Al₃Sc (Pm3̄m), L1_2 structure, uniaxial tension along [100], all other stress components relaxed by DFT-r2SCAN (remark: not checked against measurements; approximate; only a few wavevectors were tested) → σ_true at first loss of stability (by phonon softening) 15.3 GPa, tensile ε_eng at instability onset 13.1 %
PtAl2 (Fm-3m), fluorite-type structure, in tension along [100], other stresses relaxed by DFT-r2SCAN (remark: not checked against measurements; approximate; only a few wavevectors were tested) → ideal strength (true stress, limited by elastic instability) 7.39 GPa, tensile ε_eng at instability onset 8.9 %
Rh (Fm3̄m), [111] tensile test at a constant confining pressure of 8 GPa, other stresses relaxed, stress and strain measured from the hydrostatically compressed state by DFT-r2SCAN (remark: not checked against measurements; run without spin, though a magnetic state lies lower at the highest stress; approximate; only a few wavevectors were tested) → σ_true at first loss of stability (by phonon softening) 35.1 GPa, tensile ε_eng at instability onset 9.4 %
CoSi₂ (Fm3̄m), CaF2 prototype, tensile axis ∥ [110], all other σij = 0 by DFT-r2SCAN (remark: not checked against measurements; approximate; only a few wavevectors were tested) → ideal strength (true stress, limited by elastic instability) 28.6 GPa, tensile ε_eng at instability onset 13.8 %